NbO$_{6}$SnSr$_{2}$ (P4/mmm, No. 123); MACE-MPA-0 (machine-learned potential); formation energy from the elements -2.61 eV per atom
SSeSn$_{2}$ (Pmc2$_{1}$, No. 26); rev-vdW-DF2; volume 26.0 A^3/atom
GeSi$_{3}$Ti$_{4}$ (Fmmm, No. 69); GGA-PBE; volume 15.0 A^3/atom
SnSi7 (P-43m); GGA-PBE; calculated minimum vertical band gap 0.201 eV
CoBr2, sheet; HSE; calculated VBM–CBM gap 3.23 eV
LaMg$_{2}$NbO$_{6}$ (Fm$\bar{3}$m, No. 225); HSE06@PBE (remark: doubtful: the step to a band edge, which was taken from another method's bands, may not hold here); calculated minimum vertical band gap 1.628 eV
Cd2SeTe (P-4m2); optB88-vdW; volume 33.1 A^3/atom
W3MoSe8 (Pmm2); HSE06@PBE; calculated VBM–CBM gap 1.35 eV
C54 TiSi2 (Fddd), +2.4% biaxial strain in the (001) plane; GGA-PBEsol; density of electronic states g(E) within roughly 0.2 eV on either side of the Fermi level 0.373 states/eV per atom
InAlO3 (R3c); MACE-MPA-0 (machine-learned potential) (remark: without LO-TO splitting); highest phonon wavenumber at q = 0 (without LO–TO splitting) 650 cm⁻¹
AgAu$_{2}$Ni (Pmm2, No. 25), under an applied pressure of 16 GPa; DFT-LDA; density of electronic states g(E) within roughly 0.2 eV on either side of the Fermi level 0.670 states/eV per atom; mean magnitude of the group velocity on the Fermi surface 4.147 10⁵ m/s
HfO$_{4}$Zr (Pc, No. 7), -2.4% equibiaxial strain in (001); HSE06@PBE; calculated minimum vertical band gap 6.146 eV
WMo3S8 (P-6m2), +0.75% uniaxial strain along [11-20]; DFT-LDA (remark: doubtful); average electron effective mass 0.59 m₀
Cd$_{3}$HgS$_{2}$Se$_{2}$ (Pmm2, No. 25), keeping the HgZn$_{3}$S$_{2}$Se$_{2}$ lattice; r²SCAN; calculated minimum vertical band gap 1.042 eV
O$_{8}$P$_{2}$Te (Pnnm, No. 58), initial symmetry P21/c; PBE+D3(BJ); energy difference ΔE with respect to the Pnnm phase 0.01 meV/atom
HfO$_{4}$Ti (I$\bar{4}$m2, No. 119); revPBE; calculated minimum vertical band gap 2.459 eV